## Ge1 Li2 Mo1 O6 [R3̄]
HSE06 results
theoretical band gap: 3.65 eV